Simulation summary

Compound & Symmetry & Case & Method & Remark & Maximum local spin moment [Bohr magnetons] \\
\hline
iron(II) diphosphate & P21/c, #14 & (010) facet, 4.9 Å thick film & PBEsol & - & 3.390 \\
AgNi2GaF8 & Cmmm & (010) surface, 10.1 Å film & r²SCAN+rVV10 & - & 1.760 \\
magnesium zinc nickel oxide (Mg4Zn3NiO8) & P3m1, #156 & - & r²SCAN & - & 1.597 \\
CrIr & P-6m2 & (11-20) surface, 4.0 Å film & r²SCAN+rVV10 & - & 3.917 \\
lanthanum cobalt gallium sulfide (La3CoGaS7) & P63, #173 & - & PBEsol & - & 0.785 \\
iron cobalt germanide (Fe4CoGe2) & R-3m, #166 & neutral Ge-on-Fe antisite (next to 1 Co, 9 Fe and 4 Ge), cell size N_atoms = 28 & HSE06 & - & 3.045 \\
MnTiF6 & Fm-3m & (001) surface, 11.9 Å film & r²SCAN+rVV10 & - & 4.402 \\
hafnium vanadium telluride (Hf3VTe8) & R-3m, #166 & 2D sheet, layer number N = 1 & rev-vdW-DF2 & doubtful & 0.000 \\